First-principles data

* baddeleyite (ZrO2), Ag_Zr, charge +1: DFT (r2SCAN) (remark: such values missed their lab check, which had only other elements; metastable, as the same atoms form a lower defect; the ground state's spin is unsure) initial-state Zr 3d binding-energy shift from the perfect crystal (one atom 3.2 Å from the defect's centre) 0.20 eV, initial-state Zr 3d binding-energy shift from the perfect crystal (one atom 3.4 Å from the defect's centre, the lower in value of 2 sorts there) 0.20 eV, initial-state Zr 3d binding-energy shift from the perfect crystal (one atom 3.4 Å from the defect's centre, the higher in value of 2 sorts there) 0.27 eV, initial-state Zr 3d binding-energy shift from the perfect crystal (one atom 3.5 Å from the defect's centre) 0.14 eV, initial-state Zr 3d binding-energy shift from the perfect crystal (one atom 3.6 Å from the defect's centre) 0.08 eV, initial-state Zr 3d binding-energy shift from the perfect crystal (one atom 3.7 Å from the defect's centre) -0.04 eV
* gas-phase dissociative electron attachment e⁻ + Hf(NMe2)3(SMe) → Hf(NMe2)2(SMe)⁻ + NMe2: ωB97M-V//ωB97X-D3(BJ) (remark: not checked against measurements) thermochemical threshold energy at 0 K 3.93 eV
* m-HfO2(001) on a-SiO2, Hf atom (bonded to 6 O at 2.07 to 2.53 Å and 1 Hf at 3.24 Å; 1.7 Å from the defect's centre; 1.4 Å into the monoclinic HfO2 from the interface) at an O vacancy (charge 0; 0.7 Å into the monoclinic HfO2 from the interface) in a stack: HSE06 ΔSCF (remark: atoms' shifts narrowly missed their lab check; one small model of the interface; the frozen core made Hf's shifts 21% too large in test molecules) core-level Hf 4f binding-energy shift (relative to the mean line inside the monoclinic HfO2 without the defect) -0.69 eV
* YAG (Al5Y3O12) (space group Ia-3d), Ag_Al, on the 16a site with 6 O neighbours at a mean 1.92 Å: hybrid DFT (HSE06) (remark: less sure for a partly filled d or f shell; the host's gap may be too narrow) transition level above valence band (+2/+1) 0.76 eV, transition level below conduction band (+2/+1) 5.52 eV, transition level above valence band (+1/0) 1.33 eV, transition level below conduction band (+1/0) 4.95 eV, transition level above valence band (0/-1) 2.59 eV, transition level below conduction band (0/-1) 3.70 eV
* reaction Ir(EtCp)(chd)* + O* → Ir(cyclo[CH2CHCHCHCHCH])(EtCp)* + OH* on Ir(111) precovered with 5.0 O per nm², 1.61 nm² cell, chd: 1,3-cyclohexadiene: RPBE//rev-vdW-DF2 (remark: an adsorbed state may be short-lived) activation barrier from the separately adsorbed reactants 1.02 eV
* β-Ga2O3, Li_Ga–Si_Ga pair, charge +1, spin 1, on the Ga site with 4 O at a mean 1.84 Å and the Ga site with 4 O at a mean 1.84 Å, about C1 symmetry, nucleus: Ga with 4 O at 1.82 to 1.90 Å, 3.52 Å from the atom with the most spin: PBEsol on HSE06 geometries quadrupole coupling eQVzz/h of ⁶⁹Ga -20.9 MHz, net spin on the atom (in its Voronoi cell) -0.004 electrons
* AlAs (space group F-43m), Fe_Al at the Al core of the 30° Shockley partial dislocation, Burgers vector 1/6⟨112⟩, line along ⟨110⟩, glide plane (111), core structure: glide set, with its core atoms paired along the line, one defect per 16.1 Å of line: DFT (r2SCAN) (remark: not checked against measurements) transition level above the bulk valence band (0/-1, in the bulk) 0.98 eV
* wurtzite GaN (space group P6_3mc), Mn_Ga–Si_Ga pair, charge 0, Cs symmetry, local vibrational mode: the 7th highest of 8, in a phonon gap: DFT (r2SCAN) (remark: its lab check passed, but had no case like this) isotope shift of the harmonic wavenumber (³⁰Si in place of ²⁸Si at the defect's Si) -5.9 cm-1
* reaction AlCpI* → AlI* + (Cp)* on Al-terminated NiAl(100): harmonic transition-state theory on rev-vdW-DF2 (remark: this method missed its lab check on barriers; the barrier may be far too high, as the path may not begin at the reactant's lowest pose; further bonds break past the saddle) log10 of the backward rate constant in s⁻¹ (300 °C, per site at unit coverages) 1.4
* ZnInGaO4 (space group R3m), As on In's site, ordered model, neutral: PBEsol (partly with r2SCAN force constants) + T-matrix (remark: not checked against measurements; the real, disordered material conducts heat much less well) lowest resonant phonon-scattering frequency (sharp or broad, from the scattering phase shifts) 1.8 THz
* ZnO (space group P6_3mc), wurtzite structure, in biaxial tension in (10-10), equal strains in the plane, free along its normal: DFT (PBEsol) mean in-plane true stress (at 12% biaxial strain) 20.3 GPa
* ligand redistribution CuI(g) + SiH(CH3)3(g) → CuH(g) + SiI(CH3)3(g): r2SCAN-D4//ωB97X-D3(BJ) (remark: not checked against measurements) reaction enthalpy at 298 K 54.2 kJ/mol
* adsorbed Bi monomer on Ru(0001) with a complete H adlayer occupying the threefold fcc sites: RPBE (remark: the same calculation in r2SCAN+rVV10 missed its lab check on barriers) hopping diffusion barrier in the easiest direction 0.987 eV
* non-crystalline SiO2 bearing 4.1 surface OH groups per nm², reaction (O)2ZrCl2* + H2O → (O)2ZrCl(OH)* + HCl (co-reactant's ligand exchange; following O-H* + ZrCl4 → O-ZrCl3* + HCl and then O-H* + O-ZrCl3* → (O)2ZrCl2* + HCl; the grafted Zr is bonded to two O and one OH of the surface), 1.45 nm² cell: HSE06-D3(BJ)//r2SCAN+rVV10 (remark: one patch of a glass that a learned potential made) calculated gap of the thin slab with its surface states (before the step) 6.57 eV, highest occupied level of the slab (before the step, relative to vacuum) -9.19 eV, lowest unoccupied level of the slab (before the step, relative to vacuum) -2.61 eV, calculated gap of the thin slab with its surface states (at the transition state) 6.48 eV, calculated gap of the thin slab with its surface states (after the step, with any gaseous product gone) 7.05 eV, highest occupied level of the slab (after the step, with any gaseous product gone, relative to vacuum) -9.15 eV
* diamond cubic Si, Pt_Si–Se_Si pair, charge 0, spin 1, about C3v symmetry, nucleus: Se with 3 Si at 2.42 Å and 1 Pt at 2.50 Å, part of the defect, 2.5 Å from the atom with the most spin: hybrid DFT (HSE06) (remark: the ground state is unsure; sensitive to the k-mesh) net spin on the atom (in its Voronoi cell) 0.036 electrons, net s spin on the atom (in its PAW sphere) -0.002 electrons, net p spin on the atom (in its PAW sphere) -0.013 electrons, net d spin on the atom (in its PAW sphere) 0.011 electrons
* cobalt replacing ruthenium at a Σ9 (221)/[1-10] symmetrical tilt grain boundary in RuAl with the CsCl structure, 3.75 solute atoms per nm²: DFT (r2SCAN) (remark: the functionals differ on the solute's moment) magnetic moment of the Co solute 1.67 μB